- zinc-blende SiGe, +2.25% uniaxial strain along [110]: PET-OMat-S (machine-learned potential) average lattice thermal conductivity at 300 K 102.9 W/m·K, mean phonon thermal conductivity κ_ph at 300 K, excluding phonon-isotope scattering 144.4 W/m·K
- ferroelectric orthorhombic hafnium oxide: DFT (r2SCAN) static relative permittivity 21.6; vs experiment: HfO2 (orthorhombic ferroelectric, Pca21): static permittivity 30 (approximate value, polycrystalline film)
- KIBr2 (P63/mmc, hexagonal): DFT (r2SCAN) CBM effective mass 0.72 m0
- FeB2O4 (C2/c, monoclinic): DFT (r2SCAN) (remark: not the ground state) highest spin magnetic moment among all atomic sites 3.617 μ_B
- scandium titanium aluminum oxide Sc2TiAlO (P4/mmm, tetragonal): PBEsol+DMFT largest local d moment surviving at long times in the paramagnet 0.361 μ_B, maximum short-time (τ = 0) d-shell moment 1.658 μ_B, quasiparticle mass enhancement factor m*/m_b 1.232
- strontium selenide SrSe2 (C2/c, monoclinic): DFT (r2SCAN) volume per atom 29.4 A^3/atom
- CsSnFBr2 (P21/m, monoclinic), at 6 GPa: DFT (r2SCAN) (remark: without LO-TO splitting) highest-frequency Γ mode without LO–TO splitting 456 cm^-1
- zirconium tin platinum sulfide ZrSnPtS6 (P3m1, trigonal), +1.5% shear strain between [11-20] and [1-100]: PET-MAD-S 1.6+D3(BJ) (machine-learned potential) (remark: without LO-TO splitting) highest-frequency Γ mode without LO–TO splitting 370 cm^-1